Relaxed structures from a DFT study of AlH(CH3) adsorbed on Al/Rh-terminated RhAl(110) precovered with 15.8 Rh per nm²

They can include metastable forms and reference structures, such as a clean host or a free molecule. Learned potentials proposed many of the starting structures, and made any amorphous part.

A slab (Al33CH4Rh48), relaxed in rev-vdW-DF2 with the first 32 atoms held:
86
Lattice="10.3569 0 0 -3.4523 9.7646 0 0 0 25" pbc="T T F"
Rh 0.863 1.221 6
Al 3.452 1.221 6
Rh 6.042 1.221 6
Al 8.631 1.221 6
Al 0 3.662 6
Rh 2.589 3.662 6
Al 5.178 3.662 6
Rh 7.768 3.662 6
Rh -0.863 6.103 6
Al 1.726 6.103 6
Rh 4.315 6.103 6
Al 6.905 6.103 6
Al -1.726 8.544 6
Rh 0.863 8.544 6
Al 3.452 8.544 6
Rh 6.042 8.544 6
Al 0 0 8.114
Rh 2.589 0 8.114
Al 5.178 0 8.114
Rh 7.768 0 8.114
Rh -0.863 2.441 8.114
Al 1.726 2.441 8.114
Rh 4.315 2.441 8.114
Al 6.905 2.441 8.114
Al -1.726 4.882 8.114
Rh 0.863 4.882 8.114
Al 3.452 4.882 8.114
Rh 6.042 4.882 8.114
Rh -2.589 7.324 8.114
Al 0 7.324 8.114
Rh 2.589 7.324 8.114
Al 5.179 7.324 8.114
Rh 0.873 1.214 10.214
Al 3.464 1.219 10.224
Rh 6.049 1.217 10.213
Al 8.645 1.214 10.224
Al -0.021 3.642 10.19
Al 5.158 3.649 10.19
Rh 2.566 3.663 10.193
Rh 7.752 3.656 10.193
Rh -0.866 6.112 10.186
Rh 4.303 6.114 10.183
Al -1.699 8.535 10.241
Rh 0.896 8.536 10.243
Rh 6.07 8.535 10.241
Al 1.741 6.122 10.265
Al 6.911 6.118 10.258
Al 3.482 8.532 10.254
Rh 0.726 4.863 12.196
Rh 5.874 4.905 12.205
Rh 2.626 0.009 12.261
Rh 7.812 0.025 12.259
Rh 4.278 2.47 12.255
Rh 9.463 2.453 12.262
Al 8.475 4.831 12.35
Rh -2.455 7.324 12.338
Al 5.254 0.02 12.423
Al 1.702 2.444 12.431
Al 6.873 2.465 12.434
Al 3.307 4.847 12.391
Rh 2.742 7.316 12.371
Al 0.179 7.337 12.505
Al -3.381 9.762 12.452
Al 5.349 7.351 12.556
Rh -0.811 5.825 14.294
Rh 2.989 3.409 14.431
Rh 8.187 3.39 14.426
Rh 9.278 0.934 14.475
Rh 1.494 0.969 14.462
Rh 4.102 0.959 14.459
Rh 6.676 0.952 14.463
Rh 0.413 3.423 14.463
Rh 5.607 3.381 14.47
Rh 1.735 5.723 14.519
Rh 6.988 5.726 14.461
Rh 4.414 5.753 14.479
Rh -0.687 8.449 14.551
Rh 1.847 8.418 14.625
Rh 7.07 8.363 14.611
Rh 4.522 8.466 14.62
H 4.446 5.403 16.053
Al 3.158 6.965 16.244
C 3.012 7.117 18.192
H 2.247 7.851 18.48
H 2.743 6.143 18.628
H 3.976 7.433 18.621

A slab (Al33CH4Rh48), relaxed in rev-vdW-DF2 with the first 32 atoms held:
86
Lattice="10.3569 0 0 -3.4523 9.7646 0 0 0 25" pbc="T T F"
Rh 0.863 1.221 6
Al 3.452 1.221 6
Rh 6.042 1.221 6
Al 8.631 1.221 6
Al 0 3.662 6
Rh 2.589 3.662 6
Al 5.178 3.662 6
Rh 7.768 3.662 6
Rh -0.863 6.103 6
Al 1.726 6.103 6
Rh 4.315 6.103 6
Al 6.905 6.103 6
Al -1.726 8.544 6
Rh 0.863 8.544 6
Al 3.452 8.544 6
Rh 6.042 8.544 6
Al 0 0 8.114
Rh 2.589 0 8.114
Al 5.178 0 8.114
Rh 7.768 0 8.114
Rh -0.863 2.441 8.114
Al 1.726 2.441 8.114
Rh 4.315 2.441 8.114
Al 6.905 2.441 8.114
Al -1.726 4.882 8.114
Rh 0.863 4.882 8.114
Al 3.452 4.882 8.114
Rh 6.042 4.882 8.114
Rh -2.589 7.324 8.114
Al 0 7.324 8.114
Rh 2.589 7.324 8.114
Al 5.179 7.324 8.114
Rh 0.875 1.214 10.213
Al 3.46 1.215 10.23
Rh 6.049 1.213 10.208
Al 8.644 1.209 10.216
Al -0.014 3.647 10.185
Rh 2.569 3.669 10.19
Al 5.167 3.656 10.205
Rh 7.743 3.66 10.18
Rh -0.866 6.111 10.182
Rh 4.323 6.103 10.208
Rh 0.883 8.541 10.241
Al 3.476 8.534 10.243
Rh 6.069 8.534 10.239
Al 1.739 6.126 10.259
Al 6.908 6.11 10.271
Al -1.703 8.536 10.25
Rh 4.278 2.466 12.235
Rh 9.458 2.463 12.232
Rh 0.74 4.885 12.218
Rh 2.61 0.009 12.284
Rh 7.8 0.007 12.257
Rh 5.958 4.852 12.289
Al 8.52 4.853 12.305
Rh -2.484 7.314 12.333
Rh 2.715 7.331 12.338
Al 5.231 0.012 12.448
Al 6.875 2.426 12.394
Al 1.69 2.452 12.431
Al 3.338 4.844 12.354
Al 0.055 0.008 12.455
Al 5.337 7.33 12.515
Al 0.153 7.355 12.513
Rh 8.091 3.463 14.339
Rh -0.859 5.857 14.285
Rh 6.661 0.981 14.448
Rh 2.937 3.45 14.415
Rh 4.281 5.885 14.366
Rh 1.487 1.011 14.482
Rh 4.092 1.002 14.472
Rh 9.269 1.012 14.469
Rh 0.342 3.435 14.455
Rh 1.719 5.765 14.473
Rh 5.51 3.332 14.57
Rh 1.868 8.393 14.589
Rh -0.688 8.492 14.58
Rh 4.5 8.484 14.56
Rh 7.062 8.465 14.609
Rh 6.926 5.857 14.656
H 7.269 6.079 16.203
Al 5.512 4.949 16.391
C 5.151 4.969 18.309
H 4.209 4.45 18.535
H 5.076 6.004 18.675
H 5.964 4.467 18.856

A slab (Al33CH4Rh48), relaxed in rev-vdW-DF2 with the first 32 atoms held:
86
Lattice="10.3569 0 0 -3.4523 9.7646 0 0 0 25" pbc="T T F"
Rh 0.863 1.221 6
Al 3.452 1.221 6
Rh 6.042 1.221 6
Al 8.631 1.221 6
Al 0 3.662 6
Rh 2.589 3.662 6
Al 5.178 3.662 6
Rh 7.768 3.662 6
Rh -0.863 6.103 6
Al 1.726 6.103 6
Rh 4.315 6.103 6
Al 6.905 6.103 6
Al -1.726 8.544 6
Rh 0.863 8.544 6
Al 3.452 8.544 6
Rh 6.042 8.544 6
Al 0 0 8.114
Rh 2.589 0 8.114
Al 5.178 0 8.114
Rh 7.768 0 8.114
Rh -0.863 2.441 8.114
Al 1.726 2.441 8.114
Rh 4.315 2.441 8.114
Al 6.905 2.441 8.114
Al -1.726 4.882 8.114
Rh 0.863 4.882 8.114
Al 3.452 4.882 8.114
Rh 6.042 4.882 8.114
Rh -2.589 7.324 8.114
Al 0 7.324 8.114
Rh 2.589 7.324 8.114
Al 5.179 7.324 8.114
Rh 0.867 1.216 10.212
Al 3.462 1.216 10.22
Rh 6.051 1.216 10.216
Al 8.65 1.22 10.227
Al -0.024 3.647 10.2
Al 5.16 3.645 10.198
Rh 2.564 3.67 10.188
Rh 7.744 3.659 10.202
Rh -0.865 6.104 10.186
Rh 4.308 6.109 10.186
Rh 0.886 8.539 10.237
Al 3.472 8.536 10.242
Rh 6.065 8.545 10.232
Al 1.732 6.124 10.256
Al 6.917 6.124 10.255
Al -1.71 8.536 10.252
Rh 0.725 4.894 12.233
Rh 5.918 4.889 12.221
Rh 2.601 0.028 12.256
Rh 7.801 0.009 12.255
Rh 4.277 2.455 12.25
Rh 9.475 2.456 12.267
Al 3.311 4.843 12.345
Rh 2.699 7.33 12.342
Rh -2.51 7.356 12.345
Al 6.876 2.437 12.442
Al 1.691 2.479 12.383
Al 8.485 4.852 12.363
Al 0.13 7.347 12.486
Al 5.317 7.338 12.463
Al 1.781 9.761 12.454
Al -3.398 9.759 12.557
Rh -0.832 5.847 14.319
Rh 4.356 5.83 14.293
Rh 2.967 3.395 14.405
Rh 8.17 3.403 14.422
Rh 6.684 0.942 14.482
Rh 4.116 0.951 14.479
Rh 1.548 1.076 14.486
Rh 5.571 3.407 14.456
Rh 0.402 3.464 14.482
Rh 6.924 5.668 14.518
Rh 1.767 5.754 14.489
Rh 4.509 8.443 14.521
Rh -0.692 8.474 14.526
Rh 9.243 0.987 14.566
Rh 1.871 8.376 14.621
Rh 7.069 8.213 14.813
H 6.767 8.09 16.411
Al 0.239 0.223 16.478
C 0.476 0.647 18.369
H 0.737 1.706 18.506
H 1.276 0.028 18.802
H 9.903 0.443 18.924

A slab (Al33CH4Rh48), relaxed in rev-vdW-DF2 with the first 32 atoms held:
86
Lattice="10.3569 0 0 -3.4523 9.7646 0 0 0 25" pbc="T T F"
Rh 0.863 1.221 6
Al 3.452 1.221 6
Rh 6.042 1.221 6
Al 8.631 1.221 6
Al 0 3.662 6
Rh 2.589 3.662 6
Al 5.178 3.662 6
Rh 7.768 3.662 6
Rh -0.863 6.103 6
Al 1.726 6.103 6
Rh 4.315 6.103 6
Al 6.905 6.103 6
Al -1.726 8.544 6
Rh 0.863 8.544 6
Al 3.452 8.544 6
Rh 6.042 8.544 6
Al 0 0 8.114
Rh 2.589 0 8.114
Al 5.178 0 8.114
Rh 7.768 0 8.114
Rh -0.863 2.441 8.114
Al 1.726 2.441 8.114
Rh 4.315 2.441 8.114
Al 6.905 2.441 8.114
Al -1.726 4.882 8.114
Rh 0.863 4.882 8.114
Al 3.452 4.882 8.114
Rh 6.042 4.882 8.114
Rh -2.589 7.324 8.114
Al 0 7.324 8.114
Rh 2.589 7.324 8.114
Al 5.179 7.324 8.114
Rh 0.868 1.214 10.214
Al 3.467 1.218 10.213
Rh 6.055 1.216 10.209
Al 8.646 1.217 10.233
Al 5.159 3.644 10.187
Al -0.016 3.651 10.189
Rh 2.567 3.66 10.19
Rh 7.744 3.662 10.191
Rh -0.863 6.112 10.196
Rh 4.31 6.11 10.184
Al -1.698 8.536 10.246
Rh 0.891 8.534 10.239
Rh 6.07 8.539 10.244
Al 1.733 6.115 10.269
Al 6.916 6.126 10.258
Al 3.475 8.53 10.252
Rh 2.64 0.034 12.244
Rh 0.737 4.857 12.241
Rh 5.901 4.885 12.214
Rh 7.792 0.008 12.269
Rh 4.288 2.452 12.252
Rh 9.472 2.49 12.261
Al 3.317 4.825 12.342
Al 8.483 4.849 12.335
Al 5.248 0.002 12.422
Al 1.702 2.444 12.428
Al 6.881 2.452 12.428
Rh -2.452 7.336 12.351
Rh 2.692 7.302 12.351
Al 0.069 0.013 12.462
Al 0.154 7.337 12.536
Al 5.333 7.354 12.499
Rh -0.852 5.809 14.348
Rh 4.345 5.854 14.285
Rh 4.09 0.922 14.449
Rh 2.976 3.396 14.41
Rh 8.155 3.429 14.417
Rh 5.574 3.452 14.449
Rh 1.497 0.977 14.469
Rh 6.667 1 14.476
Rh 9.271 0.975 14.472
Rh 0.384 3.389 14.479
Rh 6.929 5.751 14.462
Rh 1.766 5.729 14.608
Rh 1.918 8.449 14.645
Rh 7.045 8.382 14.61
Rh -0.726 8.454 14.594
Rh 4.501 8.485 14.559
H 2.086 5.396 16.123
Al 0.525 7.02 16.258
C 0.312 6.991 18.204
H -0.041 6 18.529
H -0.414 7.749 18.533
H 1.278 7.193 18.693
